First-principles data

Q: What does LDA give for an antiparallel bilayer of Sb2Te3 midway between AbCaB CbAcB and AbCaB AcBaC stacking (sites lettered from the bottom, anions in capitals) (remark: not checked against measurements)?
A: The energy relative to AbCaB CbAcB stacking is 43.11 meV per unit cell and the interlayer spacing between the facing atomic planes is 2.899 Å.